Computed values

crystal, symmetry, case, theory, result
WMoO6, -, "two-dimensional (2D) nanosheet, under an in-plane biaxial strain of +0.75%", DFT-PBE, E_strain 0.799 meV per atom; mean in-plane stress (σxx + σyy)/2 (negative in compression) 1.283 N/m
Al3PAsSb, P3m1, -1.5% biaxial strain in the (0001) plane, PET-MAD-S 1.6 (machine-learned potential), E_strain 4.773 meV per atom; mean in-plane stress σ∥ (positive = tensile) -2.152 GPa
ZrTaC2, "P4/mmm, No. 123", +2.25% shear deformation between [001] and [110], PET-OMAD-S (machine-learned potential), E_strain 2.282 meV per atom; shear stress 2.868 GPa
Mg5In, P-62m, +2.4% biaxial strain in the (0001) plane, PET-MAD-S 1.6 (machine-learned potential), E_strain 5.299 meV per atom; mean in-plane stress σ∥ (positive = tensile) 1.584 GPa